Computed values

compound, method, reaction energy of the hop [eV]
"Si migration along O-Si⁴⁺-O in amorphous SiO2 (model C, around site 33, Si-O-Si angles 126° and 155°)", "r²SCAN (VASP, relaxed, arrangements: 3)", 0.140